thallic fluoride(031) surface (Pnma), terminated by 0.5 F (out of 2 F), with half a layer of F, 0.5 F (out of 2 F), half a layer of Tl, half a layer of Tl, 1.5 F (out of 2 F), half a layer of F, F, 1.5 F (out of 2 F) and Tl beneath, from the bulk band edges / HSE / IP 11.64 eV
Cd3BeS4 (P-43m), chlorine atom occupying a sulfur lattice site, in the growth regime where the defect forms most readily / r²SCAN with HSE06 band edges (remark: further charges may be stable) / defect formation energy at mid-gap -0.05 eV
ZnSnSbP (I-42d), random alloy / HSE / energy gap to the conduction band edge at the zone-boundary point k = (0.5, 0.5, 0) 1.11 eV / energy gap to the conduction band edge at the zone-boundary point k = (0, 0, 1) 1.32 eV / energy of the lowest conduction band near the k-point (0, 0, 0.69) above the valence-band top 1.36 eV
α-quartz silicon(IV) oxide, carbon atom occupying an oxygen lattice site neighboring a nitrogen atom occupying an oxygen lattice site / r²SCAN (remark: C_O–N_O(-1) has rearranged away from the named sites; C_O–N_O(-1) may not be converged; C_O–N_O(-3) may not be converged) / trap level Et − Ev (1−/3−) 5.60 eV
InAl7N8 (Cm), Mg on In's site / DD-RSH-CAM (remark: further charges may be stable) / trap level Et − Ev (0/1−) 1.23 eV / trap depth Ec − Et (0/1−) 4.05 eV
monoclinic HfO2 (P21/c), Al on Hf's site next to F on O's site / HSE / binding energy Eb (isolated defects minus complex) for Al_{Hf}^{×} + F_{O}^{•} -> (Al_{Hf}-F_{O})^{•} 0.21 eV / binding energy Eb (isolated defects minus complex) for Al_{Hf}′ + F_{O}^{•} -> (Al_{Hf}-F_{O})^{×} 0.68 eV
gallium mononitride, fluorine atom occupying a nitrogen lattice site neighboring a fluorine atom occupying a nitrogen lattice site / HSE (remark: shallow levels aren't counted) / most positive stable charge state 4 e / most negative thermodynamically stable charge state 0 e
MgRu2O6 (P42/mnm), (110) surface, ending in 2 O over O / r²SCAN / workfunction 6.55 eV
hardystonite (Ca2ZnSi2O7), (110) slab, SiO-terminated, with 2 O beneath and, on the other side, Ca-terminated, with 2 O beneath / r²SCAN / avg. surface energy γs 1.23 J/m^2 / offset of occupied surface levels above the VB edge 0.43 eV / offset of the empty surface band minimum below the bulk CBM 0.68 eV / mean direction-averaged surface stress (tensile positive) -0.4 N/m
wurtzite ZnO (P63mc), vacancy of O next to a vacancy of O / r²SCAN (remark: v_O–v_O(+4) may not be converged) / binding energy Eb (isolated defects minus complex) for V_{O}^{••} + V_{O}^{••} -> (V_{O}-V_{O})^{••••} -1.45 eV
thorium nitride bromide (P4/nmm), yttrium atom occupying a thorium lattice site, in the growth regime where the defect forms most readily / r²SCAN+rVV10 with HSE06 band edges (remark: further charges may be stable) / defect formation energy at mid-gap 0.42 eV
CdZn4Te4S (Imm2), Li on Zn's site, site 4d at 0 0.41 0.05 / HSE / trap level Et − Ev (0/1−) 0.05 eV / trap depth Ec − Et (0/1−) 1.97 eV
Sc5Ge2Te2(100) surface (Cmce), Te-terminated, with 2 Sc beneath / r²SCAN / outward relaxation of surface Te atoms relative to the slab center 0.07 Å
carborundum (P63mc), phosphorus atom occupying a carbon lattice site, 2a site (0, 0, 0.3), most favorable growth conditions for the defect / r²SCAN with HSE06 band edges (remark: further charges may be stable) / defect formation energy at mid-gap 1.37 eV
In3AlO6 (R-3), fluorine atom occupying an oxygen lattice site, 18f (0.02, 0.2, 0.4), growth conditions giving the lowest defect formation energy / r²SCAN with HSE06 band edges (remark: further charges may be stable) / defect formation energy at mid-gap -1.11 eV
hafnium zirconate (Pc), hydrogen in an interstitial position neighboring hydrogen in an interstitial position, ordered alloy structure / HSE (remark: shallow levels aren't counted) / most positive stable charge state 2 e / most negative thermodynamically stable charge state -2 e